Calculated properties

| Formula | Symmetry | System | Theory | Result |
|---|---|---|---|---|
| InGaPSb | P3m1 | -3% biaxial strain in the (0001) plane | r²SCAN | strain normal to the (0001) plane 1.546 % |
| Ru2ZrGe | Fm-3m, No. 225 | - | r²SCAN | bulk modulus 225 GPa |
| ZnAuPtSr | R3m, No. 160 | - | DFT-LDA | density of states within about 0.2 eV of the Fermi level 0.312 states/eV per atom; mean Fermi velocity 6.797 10⁵ m/s |
| SnZn3Se2STe | Cm | - | HSE | lowest optical phonon at the zone centre (negative if imaginary) 62.64 cm⁻¹ |
| ordered Mg0.5Zn0.5S | P3m1, No. 156 | at a pressure of 8 GPa | HSE | calculated smallest direct gap 3.995 eV |
| L12 Pd3Cr | Pm-3m, No. 221 | ε_[001] = -1%, uniaxial | r²SCAN | volume 14.7 Å³ per atom |
| ordered Zr2As0.5P0.5 | Imma, No. 74 | - | HSE | calculated band gap 0.00 eV |
| MoZrHfTe6 | P3m1, No. 156 | - | PBEsol+DMFT | largest lasting moment of a d shell in the paramagnet 0.744 μB; largest instantaneous moment of a d shell 2.038 μB; mass enhancement of the quasiparticles 1.301 |